Simulation summary

Formula & Symmetry & Case & Theory & Remark & Result \\
\hline
BaAuGaSn2 & No. 107 & - & r²SCAN+SOC & - & average DOS within approximately ±0.2 eV of the Fermi level 0.309 states/eV per atom \\
kotulskite (PdTe) & P63/mmc & - & PBEsol+SOC & - & average DOS within approximately ±0.2 eV of the Fermi level 0.523 states/eV per atom \\
YCuAl & No. 12 & lattice fixed to that of YCuZn & vdW-DF2 & - & average DOS within approximately ±0.2 eV of the Fermi level 0.643 states/eV per atom \\
Si7C & No. 115 & external pressure of 10 GPa & rMS-RPBEl & - & average DOS within approximately ±0.2 eV of the Fermi level 0.046 states/eV per atom \\
Ru2Co3Ag & No. 123 & - & HSE06 hybrid DFT & doubtful: it relaxed to a cell whose proportions differ from the given one's by over 8% & average DOS within approximately ±0.2 eV of the Fermi level 0.328 states/eV per atom; spin polarization around the Fermi energy -22.48 %; G_Hill 61.81 GPa; Hill-averaged Young's modulus 163.2 GPa; elastic stiffness constant C11 268.3 GPa; elastic stiffness constant C12 66.40 GPa \\
SrPdZnAl2 & No. 107 & - & DFT (PBEsol) & - & average DOS within approximately ±0.2 eV of the Fermi level 0.526 states/eV per atom; G_Hill 32.06 GPa; Hill-averaged Young's modulus 83.53 GPa; elastic stiffness constant C11 104.5 GPa; elastic stiffness constant C12 43.57 GPa; elastic stiffness constant C13 58.38 GPa \\
ZrTa3Al2 & No. 42 & - & r2SCAN meta-GGA & - & average DOS within approximately ±0.2 eV of the Fermi level 0.466 states/eV per atom; free-carrier plasma energy averaged over all directions 3.038 eV; direction-averaged ρλ 20.59 10⁻¹⁶ Ω m² \\
Li2AgAl & No. 216 & - & HSE06 hybrid DFT & - & average DOS within approximately ±0.2 eV of the Fermi level 0.283 states/eV per atom; average v_F 11.44 10⁵ m/s \\
InMnP & P4/nmm & on the lattice of MgMnP & PBEsol+SOC & - & average DOS within approximately ±0.2 eV of the Fermi level 0.931 states/eV per atom; largest on-site spin moment 0.869 μ_B; maximum absolute local orbital moment 0.012 μ_B \\
LaMg & Cmcm & on the lattice of LaIn & SG4 & - & average DOS within approximately ±0.2 eV of the Fermi level 2.106 states/eV per atom; average v_F 2.007 10⁵ m/s \\
Ir2Si & No. 225 & - & HSEsol & - & average DOS within approximately ±0.2 eV of the Fermi level 0.608 states/eV per atom; average v_F 8.232 10⁵ m/s \\
In4BiSb2Se & No. 121 & under biaxial strain of +2% in the (100) plane & DFT-LDA & - & average DOS within approximately ±0.2 eV of the Fermi level 0.267 states/eV per atom; E(ε) − E(0) 3.580 meV per atom; mean in-plane stress σ_∥ (positive = tensile) 0.809 GPa \\
CoNiCu4 & No. 123 & - & r2SCAN meta-GGA & - & average DOS within approximately ±0.2 eV of the Fermi level 0.557 states/eV per atom; spin polarization around the Fermi energy -19.98 %; largest on-site spin moment 1.919 μ_B \\
Ti3MoRh2 & P4/mmm & on the lattice of Ti3MoCu2 & DFT-LDA & - & average DOS within approximately ±0.2 eV of the Fermi level 0.718 states/eV per atom \\
TaCu & No. 129 & - & DFT (PBEsol) & - & average DOS within approximately ±0.2 eV of the Fermi level 0.905 states/eV per atom; average v_F 3.159 10⁵ m/s \\
AuSbAs & No. 156 & - & rMS-RPBEl & - & average DOS within approximately ±0.2 eV of the Fermi level 0.498 states/eV per atom; average v_F 9.172 10⁵ m/s \\
BaCaAuGa & R3m & on the lattice of BaCaIrGa & DFT (PBEsol) & - & average DOS within approximately ±0.2 eV of the Fermi level 0.805 states/eV per atom; free-carrier plasma energy averaged over all directions 3.101 eV; basal-plane Drude plasma energy ħω_p 3.220 eV; intraband plasma energy for polarisation parallel to the c axis 2.850 eV; direction-averaged ρλ 23.21 10⁻¹⁶ Ω m²; basal-plane ρλ 22.64 10⁻¹⁶ Ω m² \\
Ti2Sn & No. 194 & - & MS0 & doubtful & average DOS within approximately ±0.2 eV of the Fermi level 0.451 states/eV per atom \\
RbZn5 & No. 191 & - & BEEF-vdW & - & average DOS within approximately ±0.2 eV of the Fermi level 0.428 states/eV per atom \\
PdIn & Pm-3m & +1.6% uniaxial strain along [110], other dimensions held & mBEEF & - & average DOS within approximately ±0.2 eV of the Fermi level 0.313 states/eV per atom; average v_F 11.09 10⁵ m/s; E(ε) − E(0) 2.170 meV per atom; applied uniaxial stress (σ > 0 for tension) 2.870 GPa \\
Zr2AgCd & No. 123 & - & DFT (PBEsol) & - & average DOS within approximately ±0.2 eV of the Fermi level 0.940 states/eV per atom; average v_F 4.207 10⁵ m/s; G_Hill 36.39 GPa; Hill-averaged Young's modulus 98.02 GPa; elastic stiffness constant C11 122.5 GPa; elastic stiffness constant C12 94.19 GPa \\
AlTe (aluminium monotelluride) & No. 194 & - & rev-vdW-DF2 & - & average DOS within approximately ±0.2 eV of the Fermi level 0.304 states/eV per atom; average v_F 8.405 10⁵ m/s; relative energy vs. the R3m polymorph 155.9 meV per atom \\
Ta2AlC MAX phase & No. 194 & - & r²SCAN+SOC & - & average DOS within approximately ±0.2 eV of the Fermi level 0.334 states/eV per atom \\
SrNi2Al3 & No. 191 & - & HSE06 hybrid DFT & - & average DOS within approximately ±0.2 eV of the Fermi level 0.623 states/eV per atom \\
CaCu4In & No. 216 & - & r2SCAN meta-GGA & - & average DOS within approximately ±0.2 eV of the Fermi level 0.453 states/eV per atom; free-carrier plasma energy averaged over all directions 5.133 eV; direction-averaged ρλ 11.62 10⁻¹⁶ Ω m² \\
Ag4CaSb2 & R-3m & - & r²SCAN+D3(BJ) & - & average DOS within approximately ±0.2 eV of the Fermi level 0.137 states/eV per atom \\
V2WSi2 & No. 127 & - & HISS & - & average DOS within approximately ±0.2 eV of the Fermi level 0.369 states/eV per atom \\
ordered Sn0.5Ge0.5 & No. 164 & - & r²SCAN+SOC & - & average DOS within approximately ±0.2 eV of the Fermi level 0.185 states/eV per atom; average v_F 4.302 10⁵ m/s \\
La2NiSn3 & No. 25 & - & DFT (PBEsol) & - & average DOS within approximately ±0.2 eV of the Fermi level 0.509 states/eV per atom; free-carrier plasma energy averaged over all directions 2.240 eV; direction-averaged ρλ 35.41 10⁻¹⁶ Ω m² \\
RhPdAs & No. 216 & lattice fixed to that of RhNiAs & HSE06 hybrid DFT & - & average DOS within approximately ±0.2 eV of the Fermi level 0.334 states/eV per atom; average v_F 6.492 10⁵ m/s \\
MoCrB2 & No. 38 & - & TPSS & - & average DOS within approximately ±0.2 eV of the Fermi level 0.571 states/eV per atom; average v_F 4.115 10⁵ m/s \\
ZrCo2P2 & No. 139 & - & DFT (PBEsol) & - & average DOS within approximately ±0.2 eV of the Fermi level 0.481 states/eV per atom; spin polarization around the Fermi energy 2.85 %; G_Hill 111.8 GPa; Hill-averaged Young's modulus 285.9 GPa; elastic stiffness constant C11 372.3 GPa; elastic stiffness constant C12 105.2 GPa \\